SrIrNi intermetallic (#74)
functional: HSE06
lowest optical phonon frequency at Γ (imaginary shown as negative): 82.61 cm⁻¹

Ti2BiAs (titanium bismuth arsenide) (#166), same cell size and shape as Zr2BiAs
functional: HSE06
compression modulus: 47 GPa

In3GaAsSb3 (Pm)
functional: PBEsol
formation energy: -0.10 eV atom⁻¹

CuAlGaTe4 (copper aluminum gallium telluride) (#16)
functional: SevenNet-0 (machine-learned potential)
formation energy: -0.35 eV atom⁻¹